Simulation summary

elementary step CH3CH* + O* → CH3C* + OH* on Mo(321); RPBE//rev-vdW-DF2; activation barrier from the separately adsorbed reactants: 1.08 eV
reaction Ta(N(CH3)2)4(NH2)* + H* → Ta(N(CH3)2)3(NH2)* + HN(CH3)2* on N-terminated ε-TaN(10-11); RPBE//rev-vdW-DF2 (remark: a much lower path may exist); activation barrier from the separately adsorbed reactants: 2.76 eV
cyclo[C(C(C)(CH3))CHCHC(CH2)CHCH]* + O* → cyclo[C(C(C)(CH3))CHCC(CH2)CHCH]* + OH* on Ru(0001); r2SCAN+rVV10//rev-vdW-DF2 (remark: the same calculation in rev-vdW-DF2 missed its lab check); activation barrier from the separately adsorbed reactants: 1.89 eV
elementary step WO2Cl2* + Si* → WO2Cl* + SiCl* on W(110); RPBE//rev-vdW-DF2 (remark: a pose with a barely broken bond is lower); activation barrier from the separately adsorbed reactants: 0.24 eV
Al(CH3)2ClF + TiF3 → Ti(CH3)F3 + Al(CH3)ClF reaction with all species adsorbed on Al-terminated Al3Ti(110); RPBE//rev-vdW-DF2 (remark: a lower minimum lies just before the saddle); activation barrier from the separately adsorbed reactants: 1.39 eV
conversion of adsorbed Al(C2H5)3F and adsorbed RhF5 into adsorbed Al(C2H5)2F and adsorbed Rh(C2H5)F5 on Al/Rh-terminated RhAl(110); rev-vdW-DF2 (remark: this method missed its lab check; a bond is so stretched that an adsorbate may be little more than its pieces; the barrier may be far too high, as the path may not begin at the reactant's lowest pose; the path may not begin at the reactant's pose; only an estimate, as no saddle converged; a reactant or product has no intact minimum); activation barrier from the separately adsorbed reactants: 2.05 eV
step Si2H6* + F* → SiH3SiH2* + HF* on the Ru/Si-terminated (110) facet of RuSi in the CsCl structure; RPBE//rev-vdW-DF2 (remark: an adsorbate has partly split); activation barrier from the separately adsorbed reactants: 1.48 eV
cyclo[C(O)CHCHCHCHCHCHCH]* + O* → cyclo[C(O)CCHCHCHCHCHCH]* + OH* on Cu(111); RPBE//rev-vdW-DF2; activation barrier from the separately adsorbed reactants: 1.02 eV